Computed values

stannous fluoride (SnF2) in #129; r2SCAN with independent particles and HSE06's gap, where absorption reaches 1 per μm (remark: by direct transitions alone, 0.85 eV above the indirect gap); photon energy at which the absorption coefficient reaches 1 μm⁻¹: 4.46 eV
Cs2AgI5 in Pmm2; r2SCAN+rVV10 with independent particles and HSE06's gap, where absorption reaches 1 per μm (remark: by direct transitions alone, 0.05 eV above the indirect gap); photon energy at which the absorption coefficient reaches 1 μm⁻¹: 1.56 eV
Cs3TaSe4 in #62; r2SCAN+rVV10 with independent particles and HSE06's gap, where absorption reaches 1 per μm; photon energy at which the absorption coefficient reaches 1 μm⁻¹: 3.42 eV
BiSBr in P3m1; r2SCAN+rVV10 with independent particles and r2SCAN+rVV10's gap, where absorption reaches 1 per μm (remark: by direct transitions alone, 0.10 eV above the indirect gap); photon energy at which the absorption coefficient reaches 1 μm⁻¹: 2.04 eV
GaAlSb2 in P3m1; r2SCAN+rVV10 with independent particles and r2SCAN+rVV10's gap, where absorption reaches 1 per μm; photon energy at which the absorption coefficient reaches 1 μm⁻¹: 0.85 eV
HfTi2Se2S4 in Cm; an independent-particle absorption spectrum (r2SCAN+D4, shifted to HSE06's gap) (remark: by direct transitions alone, 0.22 eV above the indirect gap); photon energy at which the absorption coefficient reaches 1 μm⁻¹: 0.86 eV
B4 zinc oxide; r2SCAN+rVV10 with independent particles and HSE06's gap, where absorption reaches 1 per μm; photon energy at which the absorption coefficient reaches 1 μm⁻¹: 2.57 eV
niobium oxide dibromide (NbOBr2) in #3, gap: HSE06, wavelength: 589, thickness: 500; r2SCAN with independent particles and HSE06's gap, where absorption reaches 1 per μm (remark: by direct transitions alone, 0.41 eV above the indirect gap); photon energy at which the absorption coefficient reaches 1 μm⁻¹: 2.14 eV
Hg2GeO4 in #70; r2SCAN with independent particles and HSE06's gap, where absorption reaches 1 per μm (remark: by direct transitions alone, 0.37 eV above the indirect gap); photon energy at which the absorption coefficient reaches 1 μm⁻¹: 2.85 eV
MgIn2Te4 in I-4; r2SCAN+rVV10 with independent particles and r2SCAN+rVV10's gap, where absorption reaches 1 per μm; photon energy at which the absorption coefficient reaches 1 μm⁻¹: 1.75 eV